| Compound | Symmetry | Case | Method | Result |
|---|---|---|---|---|
| hexagonal SnNi3(10-10) | No. 194 | - | RPBE | adsorption energy of C by RPBE 2.07 eV; adsorption energy of O by RPBE 0.81 eV; adsorption energy of C less that of O by RPBE 1.26 eV |
| Ta2ReSn | P4/nmm | - | r2SCAN meta-GGA | net moment 0.00 μB/atom |
| orthorhombic AuIr18Ni8(310) | No. 71 | no spin | r2SCAN meta-GGA | surface energy 2.57 J/m2 |
| orthorhombic Al3AgP2S2 | No. 26 | - | r2SCAN meta-GGA | net moment 0.00 μB/atom |